{"compound": "4H-SiC", "space_group": "P63mc", "system": "Cd on C's site, on the 2b site with 4 Si neighbours at a mean 1.88 Å", "method": "HSE06", "d_min(Cd–Si), q = +4 [Å]": 2.40, "displacement of Cd from the lattice site in charge state +4 [Å]": 0.13, "d_min(Cd–Si), q = +3 [Å]": 2.33, "displacement of Cd from the lattice site in charge state +3 [Å]": 0.15, "d_min(Cd–Si), q = +2 [Å]": 2.32, "displacement of Cd from the lattice site in charge state +2 [Å]": 0.11}
{"compound": "ordered Ge₀.₂₅Si₀.₇₅", "space_group": "P-4m2, #115", "system": "silicon-site cadmium (CdSi), ordered alloy, host site 2g (neighbors: 2 × Si, 2 × Ge, ⟨d⟩ = 2.38 Å)", "method": "DD-RSH-CAM", "remark": "this charge state isn't settled", "d_min(Cd–Si), q = +1 [Å]": 2.50, "displacement of Cd from the lattice site in charge state +1 [Å]": 0.12}